Simulation summary

When B2 CeMg [Pm-3m] is calculated with GGA-PBE, the magnetization M is 0.0 μB per atom.
We ran r²SCAN on Rb2PtH6 [Fm-3m] and found that its magnetization M is 0.0 μB per atom.
We ran AFQMC on cohesion (with the RPA's size correction) on NaCuF4 [C2/m] and found that its AFQMC atomization energy per atom is 3.28 eV/atom and its correlation fraction of the cohesive energy (E_coh^corr/E_coh) is 36 %.
When Mg2Hf3Ta2O13 [P1] is calculated with GGA-PBE, the crystal density is 8.56 g/cm³, the decomposition energy (negative if stable) is 72 meV atom⁻¹ and the cohesive energy per atom is 7.00 eV/atom.
When Cs3NaPd2H4 [Cmcm] is calculated with HSE06, the calculated lowest direct bandgap is 1.36 eV.
When RbFeCl3 [Cmmm] is calculated with r2SCAN+U+rVV10 fit to orders, Monte Carlo, the Néel temperature from energy mapping is 162 K. Experimentally, RbFeCl3 (P63/mmc) has a Néel temperature of 2.55 K (three-dimensional ordering of linear chain compound).
When Ar2NaSbF6 [Fm-3m] is calculated with r²SCAN, the formation enthalpy is -2.1 eV/atom.
We ran r²SCAN on LiYCu2As2 [P-3m1] and found that its magnetization M is 0.0 μB per atom.